When Ca5Si2N6 (C2/m) is calculated with a search for surface states (r2SCAN), the calculated extent of unoccupied surface states into the band gap is 1.25 eV, the calculated in-gap extent of occupied surface states above the bulk VBM is 0.03 eV and the calculated energy range of the band gap covered by surface states is 1.27 eV. When Be2Sn2As3P (C2) is calculated with a search for surface states (r2SCAN+rVV10) (remark: may differ on a face or cut of like energy), the calculated extent of unoccupied surface states into the band gap is 0.46 eV, the calculated in-gap extent of occupied surface states above the bulk VBM is 0.00 eV and the calculated energy range of the band gap covered by surface states is 0.46 eV. When GaBiO3 (Pcca) is calculated with a search for surface states (r2SCAN), the calculated extent of unoccupied surface states into the band gap is 0.00 eV, the calculated in-gap extent of occupied surface states above the bulk VBM is 0.00 eV and the calculated energy range of the band gap covered by surface states is 0.00 eV. When antifluorite dimagnesium germanide (Fm-3m) is calculated with a search for surface states (r2SCAN), the calculated extent of unoccupied surface states into the band gap is 0.00 eV, the calculated in-gap extent of occupied surface states above the bulk VBM is 0.00 eV and the calculated energy range of the band gap covered by surface states is 0.00 eV.